Calculated properties

compound, space group, case, theory, result
rocksalt magnesium selenide, Fm-3m, -, LDA, static dielectric constant ε_0 16.6
rhombohedral In2CO, R-3m, "-2.4% [0001] uniaxial strain, lateral dimensions fixed", GGA-PBE, calculated energy gap 0.00 eV